Computed values

Compound; Space group; System; Theory; Remark; Result
rhombohedral Mn₃Co₃Fe₂; R3̄m; -; DFT (PBEsol); -; volume per atom 11 A^3/atom
monoclinic Al₃Sc₅N₈; C2/m; -; DFT (PBEsol); -; volume per atom 10 A^3/atom
trigonal Al₂In₃BN₆; P3m1; -; LAK; -; volume per atom 13 A^3/atom
hexagonal Ga₂SeS; P6̄m2; -; PBE+D4; -; calculated lowest direct band-gap energy E_dir 1.037 eV
tetragonal ScLuO₂Br₂; P4mm; -1.2% biaxial strain in the (001) plane; PBE+D3(BJ); without LO-TO splitting; highest Γ-point phonon frequency 601 cm⁻¹
ZnCdBr₄; -; freestanding sheet; PBEsol+D3(BJ); doubtful; conduction-band effective mass 0.46 m_0
CrPS4; -; sheet, +1% biaxial strain in its plane; HSE06 hybrid DFT; -; electron affinity 4.5 eV
InAgCs₂I₆ double perovskite; -; -; PBE+D3(BJ); without LO-TO splitting; highest Γ-point phonon frequency 126 cm⁻¹